Formula, Space group, Functional, Remark, Sc2GaAlN4–Sc2BAlN4 mixing energy (P3m1 endmembers as reference) [meV/atom]
Sc6GaB2Al3N12, P31m, PBE, doubtful: it includes the strain energy of another functional's geometry, -17.27
Sc6Ga2BAl3N12, P31m, B3LYP, doubtful: it includes the strain energy of another functional's geometry, -14.27